baddeleyite-type HfO2, complex of a Sn-on-Hf substitution and a Sr-on-Hf substitution, charge -2; DFT-r2SCAN; Bader charge of one O atom 0.9 Å from the defect center: -1.30 e; Bader charge of one O atom 2.2 Å from the defect center: -1.31 e; Bader charge of one O atom 2.4 Å from the defect center: -1.31 e; Bader charge of one O atom 2.6 Å from the defect center: -1.34 e; Bader charge of one Hf atom 2.9 Å from the defect center: 2.62 e; Bader charge of one Hf atom 3.1 Å from the defect center: 2.64 e